Computed values

Calculations on monoclinic silver aluminum selenide (AgAlSe2) (Pm) with GGA-PBEsol yield a mean distance between the selenium site and the 4 closest atoms of 2.585 Å.
Calculations on C14 Laves phase TiFe2 (P6_3/mmc) (-2.4% equibiaxial strain in (0001)) with WC yield a calculated E_g of 0.00 eV.
With WC, we obtain for rhombohedral bismuth ruthenium iron oxide (Bi2RuFeO6) (R3) (-3.6% equibiaxial strain in (0001)) an average DOS within approximately ±0.2 eV of the Fermi level of 0.580 states/eV per atom, a spin polarization near E_F of 48.57 % and a largest on-site spin moment of 3.645 μB.
Calculations on aluminum nitride (AlN) with MEAM (force field) yield a B_0 of 236 GPa. When AlN (P63mc) is measured, the bulk modulus is 210 GPa (wurtzite, 300 K, adiabatic, derived from single-crystal stiffnesses).
With PET-OMat-S (machine-learned potential), we obtain for orthorhombic Sc-Fe-Pd compound ScFePd (Imma) a volume of 16.0 Å^3/atom.
Calculations on monoclinic silver lead zirconium sulfide (Ag2PbZrS4) (C2/m) with GGA-PBEsol yield a formation energy of -0.71 eV atom⁻¹.
With GGA-PBEsol, we obtain for Al2ZrO5 (Cmcm) (+3.38% shear strain between [100] and [001]) (remark: doubtful) an average electron effective mass of 1.55 m_0.
Calculations on tetragonal Sn4SeSTe2 (P4/mmm) with PET-OMat-S (machine-learned potential) yield a B_0 of 50 GPa.
With PBE+D3(BJ), we obtain for BiSbSe3 (R3m) a Voigt–Reuss–Hill shear modulus of 25.33 GPa, a polycrystalline Young's modulus (Hill) of 62.77 GPa, an elastic constant C11 of 89.82 GPa, an elastic constant C12 of 24.35 GPa, an elastic constant C13 of 25.34 GPa and an elastic constant C33 of 47.36 GPa.
With MACE-MPA-0 (machine-learned potential), we obtain for tetragonal WSiO4 (I4_1md) (remark: without LO-TO splitting) a highest-frequency Γ mode without LO–TO splitting of 821 cm-1.
With rVV10, we obtain for orthorhombic HfGeSn2O8 (Pmm2) a formation energy of -2.05 eV atom⁻¹.
With r²SCAN, we obtain for trigonal aluminum gallium nitride (AlGa5N6) (P31m) a calculated E_g of 2.52 eV.
Calculations on a two-dimensional (2D) nanosheet of ZrTiP2Cl2 (+0.5% in-plane biaxial strain) with GGA-PBEsol (remark: doubtful) yield an average DOS within approximately ±0.2 eV of the Fermi level of 0.143 states/eV per atom.
Calculations on trigonal vanadium tungsten molybdenum sulfide (VW2MoS8) (P3m1) (at 2 GPa) with PBE+D3(BJ) yield a length of lattice vector a of 3.131 Å, a cell parameter along the c axis of 23.39 Å, a calculated density of 6.445 g/cm³, a mean NN distance of 2.381 Å, a shortest S nearest-neighbour distance of 2.333 Å and a longest S bond length in the first coordination shell of 2.400 Å.
With GGA-PBEsol, we obtain for monoclinic yttrium gallium vanadium oxide (Y2GaVO7) (Cm) (under uniaxial strain of -1.5% in the [010] direction) a length of lattice vector a of 6.910 Å, a unit-cell parameter b of 9.102 Å, a cell parameter along the c axis of 5.076 Å, a calculated density of 4.361 g/cm³, a mean NN distance of 1.842 Å and a shortest V nearest-neighbour distance of 1.677 Å.
With r²SCAN, we obtain for NiAs-type NbS (+1% equibiaxial strain in (0001)) a wavenumber of the lowest-lying optical phonon at the Brillouin zone centre (negative if imaginary) of 146.9 cm-1.